Computed values

Task: estimate the PBEsol result for Lu2Pd2Si (Immm).
Answer: Hill shear modulus 38.89 GPa, VRH Young's modulus 105.5 GPa, intraband plasma frequency ω_p (isotropic average) 4.592 eV, ρ_0λ averaged over transport directions 12.02 10⁻¹⁶ Ω m², VRH Poisson's ratio 0.356 and longitudinal sound speed in the polycrystalline material 4.079 km s⁻¹

Task: estimate the PBEsol result for ordered Hf0.5Ti0.5O2 (Pmn2_1).
Answer: Hill shear modulus 83.65 GPa, VRH Young's modulus 222.4 GPa, VRH Poisson's ratio 0.330, longitudinal sound speed in the polycrystalline material 6.165 km s⁻¹ and polycrystalline shear wave velocity 3.108 km s⁻¹

Task: estimate the MACE-MPA-0 (machine-learned potential) result for HgCd3SSe3 (Amm2).
Answer: Hill shear modulus 13.21 GPa, VRH Young's modulus 35.72 GPa, VRH Poisson's ratio 0.353, longitudinal sound speed in the polycrystalline material 3.194 km s⁻¹, polycrystalline shear wave velocity 1.524 km s⁻¹ and elastic Debye temperature θ_D 165.2 K

Q: What does PET-OMAD-S (machine-learned potential) give for CsCl-type HgLu (Pm-3m)?
A: The Hill shear modulus is 28.50 GPa, the VRH Young's modulus is 75.92 GPa, the C11 is 100.6 GPa, the C12 is 62.76 GPa, the C44 is 37.53 GPa and the VRH Poisson's ratio is 0.332.

Task: estimate the PBEsol result for Al2Ga3P4N (R3m).
Answer: Hill shear modulus 46.15 GPa, VRH Young's modulus 118.6 GPa, C11 152.5 GPa, C12 63.95 GPa, C13 50.93 GPa and C33 194.3 GPa

Task: estimate the MACE-MPA-0 (machine-learned potential) result for ordered Ga0.625In0.375P (P3m1).
Answer: Hill shear modulus 34.70 GPa, VRH Young's modulus 89.61 GPa, C11 116.8 GPa, C12 51.93 GPa, C13 39.95 GPa and C33 147.5 GPa

Task: estimate the PET-OMat-S (machine-learned potential) result for ZrBi2O5 (Cmc2_1).
Answer: Hill shear modulus 29.19 GPa, VRH Young's modulus 60.10 GPa, VRH Poisson's ratio 0.029, longitudinal sound speed in the polycrystalline material 2.920 km s⁻¹, polycrystalline shear wave velocity 2.034 km s⁻¹ and elastic Debye temperature θ_D 254.3 K

Task: estimate the PET-MAD-S 1.6+D3(BJ) (machine-learned potential) result for HgBaKSb (F-43m).
Answer: Hill shear modulus 12.42 GPa, VRH Young's modulus 31.72 GPa, C11 36.56 GPa, C12 17.32 GPa, C44 14.73 GPa and VRH Poisson's ratio 0.277

Task: estimate the SevenNet-l3i5 (machine-learned potential) result for GaRhCaSr (R3m).
Answer: Hill shear modulus 8.14 GPa, VRH Young's modulus 22.17 GPa, C11 62.84 GPa, C12 48.41 GPa, C13 9.59 GPa and C33 25.62 GPa

Q: What does PET-OMat-S (machine-learned potential) give for ordered Y2Se2.5S0.5 (P-1)?
A: The Hill shear modulus is 27.72 GPa, the VRH Young's modulus is 68.85 GPa, the Γ-point frequency of the computational cell's topmost phonon branch is 253.5 1/cm, the mixing energy relative to Y2Se3 and Y2S3 in the C2/c structure is 10.16 meV per atom, the VRH Poisson's ratio is 0.242 and the longitudinal sound speed in the polycrystalline material is 4.217 km s⁻¹.

Task: estimate the PET-MAD-S 1.6 (machine-learned potential) result for AgRhPdZn (F-43m).
Answer: Hill shear modulus 37.01 GPa, VRH Young's modulus 102.9 GPa, C11 175.0 GPa, C12 146.3 GPa, C44 68.43 GPa and VRH Poisson's ratio 0.390

Q: What does SevenNet-l3i5 (machine-learned potential) give for NiCuGe4 (R-3m)?
A: The Hill shear modulus is 9.96 GPa, the VRH Young's modulus is 28.78 GPa, the C11 is 97.52 GPa, the C12 is 80.10 GPa, the C13 is 81.50 GPa and the C33 is 101.2 GPa.